Computed values

With PBEsol, we obtain for barium platinum antimonide (BaPtSb) in P-6m2, no. 187 a lowest principal resistivity ρ_min at room temperature (phonon scattering only) of 38.20 uOhm cm, an electrical resistivity anisotropy ratio (max/min) of 10.10, a phonon contribution to the electrical resistivity at 77 K (Ziman formula) of 12.54 uOhm cm, a phonon-limited temperature coefficient of resistivity α (300 K) of 0.34 % per K, a Drude transport lifetime τtr at room temperature of 5.1 fs and a PBEsol plasma energy of 4.21 eV.

With PBEsol, we obtain for Mg2Rh3Al2 in I4/mmm a lowest principal resistivity ρ_min at room temperature (phonon scattering only) of 3.12 uOhm cm, an electrical resistivity anisotropy ratio (max/min) of 1.18, a phonon contribution to the electrical resistivity at 77 K (Ziman formula) of 0.35 uOhm cm, a phonon-limited temperature coefficient of resistivity α (300 K) of 0.40 % per K, a Drude transport lifetime τtr at room temperature of 70.4 fs and a PBEsol plasma energy of 4.60 eV.

Calculations on lithium palladium hydride (Li3PdH3) in P4/mmm, no. 123 with PBEsol yield a lowest principal resistivity ρ_min at room temperature (phonon scattering only) of 11.83 uOhm cm, an electrical resistivity anisotropy ratio (max/min) of 36.83, a phonon contribution to the electrical resistivity at 77 K (Ziman formula) of 1.32 uOhm cm, a phonon-limited temperature coefficient of resistivity α (300 K) of 0.558 % per K, a Drude transport lifetime τtr at room temperature of 43.7 fs and a PBEsol plasma energy of 2.53 eV.

With PBEsol, we obtain for YCoGa2 in Cmcm a lowest principal resistivity ρ_min at room temperature (phonon scattering only) of 37.92 uOhm cm, an electrical resistivity anisotropy ratio (max/min) of 1.92, a phonon contribution to the electrical resistivity at 77 K (Ziman formula) of 8.95 uOhm cm, a phonon-limited temperature coefficient of resistivity α (300 K) of 0.36 % per K, a Drude transport lifetime τtr at room temperature of 6.9 fs and a PBEsol plasma energy of 3.71 eV.

Calculations on cobalt platinum nitride (Co3PtN) in Pm-3m, no. 221 with PBEsol yield a lowest principal resistivity ρ_min at room temperature (phonon scattering only) of 20.08 uOhm cm, a mean spin polarisation of the phonon-limited current of 41 %, an absolute value of the average spin polarisation of the phonon-limited current of 41 % and a largest phonon-limited transport spin polarisation along any direction of 41 %.

With PBEsol, we obtain for B2 TiRu in Pm-3m a lowest principal resistivity ρ_min at room temperature (phonon scattering only) of 5.04 uOhm cm, an electrical resistivity anisotropy ratio (max/min) of 1.00, a phonon contribution to the electrical resistivity at 77 K (Ziman formula) of 0.45 uOhm cm, a phonon-limited temperature coefficient of resistivity α (300 K) of 0.40 % per K, a Drude transport lifetime τtr at room temperature of 39.4 fs and a PBEsol plasma energy of 4.96 eV.

With PBEsol, we obtain for nickel lead bismuth sulfide (Ni3PbBiS2) in R-3m, no. 166 a lowest principal resistivity ρ_min at room temperature (phonon scattering only) of 15.75 uOhm cm, an electrical resistivity anisotropy ratio (max/min) of 1.35, a phonon contribution to the electrical resistivity at 77 K (Ziman formula) of 3.23 uOhm cm, a phonon-limited temperature coefficient of resistivity α (300 K) of 0.36 % per K, a Drude transport lifetime τtr at room temperature of 17.9 fs and a PBEsol plasma energy of 3.99 eV.

Calculations on ζ-Ta4C3 in R-3m, no. 166 with PBEsol yield a lowest principal resistivity ρ_min at room temperature (phonon scattering only) of 18.37 uOhm cm, an electrical resistivity anisotropy ratio (max/min) of 1.84, a phonon contribution to the electrical resistivity at 77 K (Ziman formula) of 2.66 uOhm cm, a phonon-limited temperature coefficient of resistivity α (300 K) of 0.42 % per K, a Drude transport lifetime τtr at room temperature of 15.7 fs and a PBEsol plasma energy of 3.79 eV.

Calculations on C3 N1 Zr4 in Pm-3m, no. 221 with PBEsol yield a lowest principal resistivity ρ_min at room temperature (phonon scattering only) of 16.69 uOhm cm, an electrical resistivity anisotropy ratio (max/min) of 1.00, a phonon contribution to the electrical resistivity at 77 K (Ziman formula) of 0.98 uOhm cm, a phonon-limited temperature coefficient of resistivity α (300 K) of 0.50 % per K, a Drude transport lifetime τtr at room temperature of 13.6 fs and a PBEsol plasma energy of 4.64 eV.

With r2SCAN, we obtain for yttrium ruthenium germanide (YRu2Ge2) in I4/mmm, no. 139 a lowest principal resistivity ρ_min at room temperature (phonon scattering only) of 13.77 uOhm cm.

Calculations on the Sr-Pt-Al compound SrPt3Al2 in P6/mmm, no. 191 with PBEsol yield a lowest principal resistivity ρ_min at room temperature (phonon scattering only) of 4.82 uOhm cm, an electrical resistivity anisotropy ratio (max/min) of 5.48, a phonon contribution to the electrical resistivity at 77 K (Ziman formula) of 2.03 uOhm cm, a phonon-limited temperature coefficient of resistivity α (300 K) of 0.36 % per K, a Drude transport lifetime τtr at room temperature of 15.3 fs and a PBEsol plasma energy of 5.49 eV.

Calculations on the Li-Ir-Pd compound Li2IrPd in R-3m, no. 166 with PBEsol yield a lowest principal resistivity ρ_min at room temperature (phonon scattering only) of 3.92 uOhm cm, an electrical resistivity anisotropy ratio (max/min) of 222.80, a phonon contribution to the electrical resistivity at 77 K (Ziman formula) of 0.97 uOhm cm, a phonon-limited temperature coefficient of resistivity α (300 K) of 0.361 % per K, a Drude transport lifetime τtr at room temperature of 19.9 fs and a PBEsol plasma energy of 6.47 eV.